Calculated properties

Task: estimate the DD-r2SCAN result for a nickel atom occupying a zirconium lattice site in monoclinic ZrO2 (space group #14) (total spin moment of 1 μB in the +1 charge state and 2 μB in the 0 charge state) (remark: the same atoms are lower as another defect; such values missed their lab check).
Answer: relaxation energy (charge +1, from the geometry of charge 0) 0.96 eV, Huang Rhys factor (charge +1, from the geometry of charge 0) 18, effective phonon energy (charge +1, along the +1/0 configuration coordinate) 48 meV, relaxation energy (charge 0, from the geometry of charge +1) 1.29 eV, Huang Rhys factor (charge 0, from the geometry of charge +1) 26 and effective phonon energy (charge 0, along the +1/0 configuration coordinate) 44 meV

Q: What does PBEsol give for the band of the O-H stretch of OH bonded to Hf (the highest in wavenumber of 3 such; one mode per cell) at the reacting site after the step O-HfCl(OH)2* + H2O → O-Hf(OH)3* + HCl (earlier: HfCl4 binds at O-H and loses Cl as HCl, then H2O replaces the grafted group's Cl with OH, releasing HCl (twice)) on hydroxylated α-cristobalite SiO2(101) (single silanols, 4.9 OH/nm²) (A_cell = 1.6 nm²) (remark: not checked against measurements; the product may have lower forms; rough, from few k-points)?
A: The infrared intensity (per cell, summed over both in-plane directions) is 80 km/mol.

Task: estimate the HSE06 result for gallium on a lattice site neighboring interstitial cobalt in Si-I (charge 0, spin 1, about C3v symmetry, nucleus: Si with 4 Si at 2.35 to 2.36 Å, 4.49 Å from the atom with the most spin, mean of 6 alike) (remark: the isotropic part lacks core polarization).
Answer: isotropic ²⁹Si hyperfine coupling a -4.71 MHz and axial ²⁹Si hyperfine coupling b (A∥ = a + 2b) -0.46 MHz

Task: estimate the PBEsol ΔSCF on r2SCAN+rVV10 geometries result for a C atom (bonded to 3 H and C) of intact adsorbed acetic acid on clean anatase TiO2(101) (areal coverage of 0.86 per square nanometer) (remark: not checked against measurements).
Answer: core-level C 1s binding-energy shift (relative to C bonded to 3 H and C in gaseous AcOH) -0.49 eV

Task: estimate the harmonic transition-state theory on rev-vdW-DF2 result for CH3CH2OH(ads) → CH3CH2O(ads) + H(ads) on Mo(110) at a PhEt precoverage of 1.7 nm⁻² (1.75 nm² cell, PhEt: ethylbenzene) (remark: this method missed its lab check on clean surfaces' barriers; the search may have missed a lower arrangement of the layer).
Answer: log10 of the forward rate constant in s⁻¹ (200 °C) 12.4, log10 of the forward rate constant in s⁻¹ (300 °C) 12.4, log10 of the forward rate constant in s⁻¹ (400 °C) 12.4 and log10 of the backward rate constant in s⁻¹ (300 °C, per site at unit coverages) -1.7

Task: estimate the harmonic transition-state theory on RPBE//rev-vdW-DF2 result for the reaction Al(CH3)3* → Al(CH3)2* + CH3* on Al-terminated γ-TiAl(110) precovered with 17.5 Al per nm² (1.37 nm² cell).
Answer: log10 of the reaction probability per collision from the gas (300 °C) -4.5

Q: What does PBE0-D3(BJ) on r2SCAN+rVV10 geometries give for the reaction Si-O + H2 → Si-H + H-O of one molecule with one Si-O bond in non-crystalline La2Si2O7 (attack on Si with 4 O ligands, at one bond of length 1.59 Å selected for a low TS, leaving O attached to 1 Si and 2 La at 94° and 114° relative to the bond) (remark: a learned potential made the glass; the attacked bond doesn't fully break)?
A: The computed gap of the cell at Γ (at the transition state) is 5.74 eV and the computed gap of the cell at Γ (in the product) is 6.53 eV.

Task: estimate the HSE06 (partly with r2SCAN force constants) + T-matrix and Boltzmann transport result for a lanthanum atom occupying a carbon lattice site in 4H-SiC (4H, La substituting for C(h) in an off-center geometry, charge +2, 1 unpaired electron, [La_C] = 1e20 cm⁻³, free-carrier scattering not included) (remark: the same calculation in r2SCAN missed its lab check on dopants that give free carriers; the defect's scattering is probably a little low; leaves out scattering by the defect's spin or reorientation; from a small supercell, whose images affect the defect strongly).
Answer: mean phonon-defect scattering rate (2 THz) 4.2 ns⁻¹, mean phonon-defect scattering rate (3 THz) 340 ns⁻¹, mean phonon-defect scattering rate (4 THz) 330 ns⁻¹, mean phonon-defect scattering rate (6 THz) 78 ns⁻¹, mean phonon-defect scattering rate (8 THz) 190 ns⁻¹ and mean phonon-defect scattering rate (12 THz) 200 ns⁻¹

Task: estimate the RPBE//rev-vdW-DF2 result for Si2Cl6 adsorbed on Si-terminated Mo3Si(110) precovered with 5.9 Br per nm² (lateral cell area: 1.35 nm²) (remark: the same calculation in rev-vdW-DF2 missed its lab check on clean surfaces).
Answer: adsorption energy (negative if bound) 0.37 eV

Q: What does transition-state theory on r2SCAN+rVV10 give for the reaction Pt(MeCp)Me3 → Pt(MeCp)Me2* + Me* (dissociative adsorption) on unpassivated Rh(111) surface (lateral cell area of 0.99 nm²) (remark: this method missed its lab check on barriers; a barrierless path may exist; a lower path may exist; r2SCAN+rVV10's magnetism here may be an artefact)?
A: The log10 of the rate constant of crossing the barrier in s⁻¹ (from the adsorbed state, 100 °C) is 5.5, the log10 of the rate constant of crossing the barrier in s⁻¹ (from the adsorbed state, 200 °C) is 7.0, the log10 of the rate constant of crossing the barrier in s⁻¹ (from the adsorbed state, 300 °C) is 8.0 and the log10 of the rate constant of crossing the barrier in s⁻¹ (from the adsorbed state, 400 °C) is 8.7.

Task: estimate the r2SCAN+rVV10 result for a SrZrO3–BaZrO3 perovskite superlattice with (111) orientation (3/1 cation-layer sequence, zero stress, sp. gr. P21) (remark: not checked against measurements).
Answer: effective coordination number of Ba 10.2, largest displacement of Ba from its ideal site 0.06 Å, mean bond length of Zr 2.098 Å, shortest bond of Zr 2.086 Å, effective coordination number of Zr 6 and largest displacement of Zr from its ideal site 0.04 Å

Task: estimate the r2SCAN result for an AsGaIn≡As• centre near the interface of Al2O3 on As-terminated In0.5Ga0.5As(001) (1.4 Å into the In0.5Ga0.5As from interface 2, the lower As-terminated (001) face of In0.5Ga0.5As against Al2O3, total charge 0, reaction: among the atoms of As-H + HF, a step that breaks As-H, As-H and Al-F and forms As-F and H-H) (remark: one path at one site in one model; a more direct path may be much lower; more than one step, with one saddle converged; not checked against measurements).
Answer: forward barrier 2.18 eV

Q: What does HSE06 give for a vacant O site with 2 fluorine atoms introduced, located close to where amorphous Al2O3 meets the (001) face of bixbyite In2O3 (at a depth of 1.2 Å in amorphous Al2O3 from interface 1) (remark: one site in one model; a lower structure may be missing; not checked against measurements)?
A: The binding energy (positive if bound) relative to 2 separate atoms of interstitial F 5.2 Å into the amorphous Al2O3 (Fermi level at the VBM of bixbyite In2O3) is 1.73 eV.

Task: estimate the LAK on r2SCAN geometries result for an O atom (bonded to 1 In and 2 Ga at 1.83 to 2.13 Å) in amorphous In-Ga-Zn oxide (In:Ga:Zn = 1:4:1) (defect-free, quenched sample 6) (remark: such values missed their lab check; a learned potential made the glass).
Answer: quadrupole coupling C_Q of ¹⁷O 4.47 MHz

Q: What does r2SCAN give for an In atom (bonded to 6 O; 3.92 Å from the defect) at an O vacancy with one H 4.0 Å away (charge -1; as H on metal; the missing O was bonded to 2 In and 2 Zn; the metals nearest to the vacant site are Ga at 1.6 Å, In at 1.6 Å, Zn at 2.1 Å, Ga at 3.2 Å and Zn at 3.4 Å) in amorphous 3:1:1 indium-gallium-zinc oxide (remark: such values missed their lab check, which had only other elements; a learned potential made the glass; it may ionize in a larger cell; metals trap two of the electrons, and in HSE06 such forms are almost never as stable as charge +1)?
A: The quadrupole coupling C_Q of ¹¹⁵In is 158 MHz and the field-gradient asymmetry η is 0.60.

Task: estimate the r2SCAN result for a germanium atom occupying a lanthanum lattice site neighboring a lanthanum vacancy in A-type La2O3 (charge -2, atom: O with 1 Ge at 1.76 Å and 3 La at 2.53 to 3.06 Å, 1.8 Å from the defect).
Answer: Bader charge of O (ground state) -1.34 e and change in the Bader charge of O (from the perfect crystal) 0.03 e

Q: What does PBEsol ΔSCF on r2SCAN+rVV10 geometries give for a surface Hf atom (bonded to 6 O, and to Cl of the adsorbate; 1.3 Å below the adsorbate-free surface's top heavy atom) beside reacted GeCl4 (split into Cl3Ge (on O) and Cl (on Hf)) on am-HfO2 with a surface OH concentration of 6.7 per nm² (areal coverage of 0.84 per square nanometer) (remark: its lab check passed, but had no case like this; one small patch, and a learned potential made the glass; other products may be lower; less sure for a transition metal in a compound)?
A: The core-level Hf 4f7/2 binding-energy shift (relative to the substrate's own line) is 0.80 eV.

Task: estimate the HSE06 result for an O vacancy with added NH near the interface of amorphous HfO2 on amorphous In2O3 (2.0 Å into the amorphous HfO2 from interface 1) (remark: one site in one model; a metastable level; the passivant doesn't stay bonded at the defect; a nearby site is lower; a lower state of another sort isn't counted; includes a wider rearrangement of the stack; this method missed its lab check).
Answer: transition level above valence band of amorphous In2O3 (+5/+4) 0.95 eV

Task: estimate the HSE06//r2SCAN+rVV10 result for the removal of one surface atom as AlF3(g) on rearranged form of fluorinated α-Al2O3(1-102), with terminal F and bridging F, after replacing 0.8 O per nm² by 2 F each (A = 1.22 nm² per surface cell) (remark: not checked against measurements; a rebuilt layer, which a real surface needn't reach; an upper bound).
Answer: removal energy (at the easiest site found, with any ligands taken from the surface) 2.72 eV

Q: What does r2SCAN with a full core hole give for a hydroxyl's O at interstitial H (charge +1) in amorphous 1:2:1 indium-gallium-zinc oxide (remark: such values missed their lab check; a learned potential made the glass; some sites include a lasting rearrangement of the glass)?
A: The onset of the O K-edge absorption (where the cross-section reaches 0.25 Mb, with 1 eV broadening, calibrated to ZnO's measured peak, mean over 32 sites) is 533.78 eV, the onset of the O K-edge absorption (where the cross-section reaches 0.25 Mb, with 1 eV broadening, calibrated to ZnO's measured peak, lowest of 32 sites) is 533.09 eV, the onset of the O K-edge absorption (where the cross-section reaches 0.25 Mb, with 1 eV broadening, calibrated to ZnO's measured peak, highest of 32 sites) is 534.35 eV, the scatter (1σ) of the onset of the O K-edge absorption (over 32 sites) is 0.37 eV, the onset of the O K-edge absorption (where the cross-section reaches 0.25 Mb, with 1 eV broadening, calibrated to ZnO's measured peak, mean over the 8 sites where it's bonded to 2 Ga) is 534.13 eV and the onset of the O K-edge absorption (where the cross-section reaches 0.25 Mb, with 1 eV broadening, calibrated to ZnO's measured peak, mean over the 5 sites where it's bonded to 1 Ga and 1 Zn) is 533.79 eV.

Q: What does r2SCAN with semicore states give for an O atom (bonded to 2 Ga and 1 Zn at 1.81 to 1.98 Å) in amorphous Ga-Zn mixed oxide with a molar Ga-to-Zn ratio of 1:1 (non-defective cell, melt-quench realization 3) (remark: such values missed their lab check; a learned potential made the glass)?
A: The quadrupole coupling C_Q of ¹⁷O is 5.14 MHz.

Q: What does transition-state theory on rev-vdW-DF2//r2SCAN+rVV10 give for the reaction Si3H8(g) → Si3H7* + H* (dissociative adsorption; Si3H7 goes to the Ge rest atom and H to the Ge adatom) at an adatom and the nearest rest atom (bare Ge and bare Ge) on clean Ge(111)-2x2, adatom model (lateral cell area of 1.66 nm²) (remark: r2SCAN+rVV10 missed its lab check on barriers)?
A: The log10 of the rate constant of crossing the barrier in s⁻¹ (from the adsorbed state, 300 °C) is 5.1, the log10 of the rate constant of crossing the barrier in s⁻¹ (from the adsorbed state, 400 °C) is 5.9 and the log10 of the rate constant of crossing the barrier in s⁻¹ (from the adsorbed state, 500 °C) is 6.5.

Q: What does PBEsol ΔSCF on r2SCAN+rVV10 geometries give for a Si atom (bonded to H, and to O and 2 Ru of the surface) of intact adsorbed SiH2 on Ru(0001), with a quarter layer of O in hcp hollows (2×2) (coverage 0.99 per nm²) (remark: its lab check passed, but had no case like this; a bond of the surface opens)?
A: The core-level Si 2p3/2 binding energy (from the Fermi level, calibrated to one measured line) is 99.73 eV.

Q: What does HSE06 on r2SCAN geometries give for a Ga atom (bonded to 4 O; 3.42 Å from the defect) at interstitial H (charge -1; as H on metal; nearest metals Zn at 1.6 Å, In at 1.9 Å, Ga at 2.5 Å, Ga at 3.0 Å and Ga at 3.4 Å) in amorphous 1:1:2 indium-gallium-zinc oxide (remark: such values missed their lab check; a learned potential made the glass; usually not the lowest form at this charge; includes a lasting rearrangement of the glass; the sign means little, as η is near 1)?
A: The quadrupole coupling C_Q of ⁷¹Ga is 10.7 MHz.

Task: estimate the r2SCAN result for BN (space group #186) (WZ, [2-1-10] tension, other σij = 0).
Answer: strain energy (at 15% tensile strain) 277.2 meV/atom

Q: What does HSE06 give for F on O's site in amorphous In-Ga-Zn oxide (In:Ga:Zn = 1:3:2) (at an O site originally bonded to Ga at 1.85 Å, Ga at 1.87 Å, Ga at 1.89 Å) (remark: a learned potential made the glass; not checked against measurements; one site in one model)?
A: The reaction energy of filling the O vacancy (negative if favourable) (from ½F2, charge 0 when empty and +1 when filled, Fermi level at the conduction band minimum) is -3.63 eV and the reaction energy of filling the O vacancy (negative if favourable) (from ½F2, charge +2 when empty and +1 when filled, Fermi level at the conduction band minimum) is -3.36 eV.

Q: What does TASK on r2SCAN geometries give for P-4m2 InAlP2 doped with 1.4×10^21 cm^-3 S on P sites (6.25% substitution) (periodically doped ordered alloy, neutral impurities, r2SCAN cell parameters from before doping, excluding SOC) (remark: not checked against measurements)?
A: The shift on doping of the lowest level into which the conduction band edge splits is -0.271 eV, the spectral weight of the lowest level into which the conduction band edge splits is 41 %, the shift on doping of the second-lowest level into which the conduction band edge splits is 0.027 eV and the spectral weight of the second-lowest level into which the conduction band edge splits is 50 %.

Task: estimate the LAK on r2SCAN geometries result for an O atom (bonded to 2 In and 1 Zn; 3.38 Å from the defect) at an O vacancy holding one H (charge -1; as H on metal; the missing O was bonded to 1 In, 1 Ga and 1 Zn; nearest metals Zn at 1.7 Å, In at 1.9 Å, Ga at 2.3 Å, Ga at 2.6 Å and Ga at 3.1 Å) in amorphous InGaZnO4 (a-InGaZnO4) (remark: such values missed their lab check; a learned potential made the glass; it may ionize in a larger cell; metals trap two of the electrons, and in HSE06 such forms are almost never as stable as charge +1).
Answer: quadrupole coupling C_Q of ¹⁷O 4.80 MHz

Q: What does collision-limit rate theory on r2SCAN-D4//ωB97X-D3(BJ) give for the gas-phase ligand exchange Cu(dmap)2 + SiH3N(CH3)2 → Cu(N(CH3)2)(dmap) + SiH3OCH(CH2N(CH3)2)(CH3) (dmap: 1-dimethylamino-2-propoxide) (remark: not checked against measurements; no saddle was found, and the real rate may be far lower; a second search found a slower path, over a saddle)?
A: The log10 of an upper bound on the rate constant in cm³ molecule⁻¹ s⁻¹ (100 °C, high-pressure limit) is -13.7, the log10 of an upper bound on the rate constant in cm³ molecule⁻¹ s⁻¹ (200 °C, high-pressure limit) is -12.4, the log10 of an upper bound on the rate constant in cm³ molecule⁻¹ s⁻¹ (300 °C, high-pressure limit) is -11.6 and the log10 of an upper bound on the rate constant in cm³ molecule⁻¹ s⁻¹ (400 °C, high-pressure limit) is -11.1.

Task: estimate the PBE0-D3(BJ)//ωB97X-D3(BJ) result for the gas-phase reaction between SiH(CH3)3 and NH2 yielding Si(CH3)3 and NH3 by abstraction (remark: the same calculation in ωB97M-V missed its lab check on activation energies).
Answer: activation enthalpy at 298 K (from separated reactants, doublet path) 1.2 kJ/mol

Task: estimate the transition-state theory on r2SCAN+rVV10 with RPBE's prefactor result for a single Hf adatom at a square-microfacet (A-type) step on the Co(0001) surface (remark: this method missed its lab check on barriers).
Answer: rate per path of hopping along the step's foot (25 °C) 2.1e+10 s⁻¹ and rate per path of hopping along the step's foot (100 °C) 4.9e+10 s⁻¹

Task: estimate the ωB97X-D3(BJ) result for the entrance-channel complex of the gas-phase CoCl2 + SiH2Cl2 → Co(SiHCl2)Cl + HCl silylation (S = 3/2).
Answer: entropy at 298 K and 1 bar relative to the separated reactants -133.3 J/(mol K), Co-Cl distance (additional bond between the two reactants) 2.45 Å, Co-Cl Mayer bond order (additional bond between the two reactants) 0.38, total Hirshfeld charge on the first reactant's atoms -0.16 e and net spin population on the first reactant's atoms 2.94